AM05 predicts that the SrAg2(110) surface (Imma) (6.2 Å thick film) has a work function Φ of 2.78 eV. PBE gives the CoAuIn4(11-20) surface (R-3m) (6.8 Å thick film) a work function Φ of 4.24 eV. PBEsol predicts that the V2WTi(110) surface (Fm-3m) (6.5 Å thick film) has a work function Φ of 4.75 eV. PBE gives the L12 MnPt3(111) surface (8.9 Å thick film) a work function Φ of 5.20 eV. PBE predicts that the TiVSi4(110) surface (F222) (6.1 Å thick film) has a work function Φ of 4.19 eV. LAK gives the MgAgAs-type ScAuSn(110) surface (11.5 Å thick film) a work function Φ of 4.16 eV. PBE gives the (010) surface of TiMo2 (Fmmm) (9.1 Å film) a work function Φ of 4.53 eV. PBEsol gives a two-dimensional (2D) nanosheet of NbSnPtSe6 (remark: doubtful) a work function Φ of 4.69 eV. PBEsol gives the ordered Ti0.5Zr0.5N(110) surface (P4/mmm) (4.4 Å thick film) a work function Φ of 2.51 eV. PBEsol predicts that the face-centered cubic ruthenium metal(001) surface (9.5 Å thick film) has a work function Φ of 5.08 eV. In experiments on Ru (P63/mmc), the work function is 5.52 eV ((001) face, macroscopic work function). r2SCAN predicts that the HfWO4(010) surface (Cmmm) (7.0 Å thick film) has a work function Φ of 3.70 eV. PBE gives the (010) surface of W3Mo (Immm) (9.0 Å film) a work function Φ of 4.74 eV. r2SCAN gives the Cu3Al(100) surface (Pmmn) (6.4 Å thick film) a work function Φ of 4.81 eV. optB88-vdW predicts that the WC-type niobium mononitride(11-20) surface (5.9 Å thick film) has a work function Φ of 4.36 eV. When NbN (phase not stated) is measured, the work function is 3.92 eV. PBE+rVV10L predicts that a (110) slab of RuFe (about 8 Å thick, with osmium in place of the outermost ruthenium) has a work function Φ of 4.95 eV. PBEsol predicts that the (100) surface of RuS2 (Pnnm) (6.8 Å film) has a work function Φ of 5.04 eV.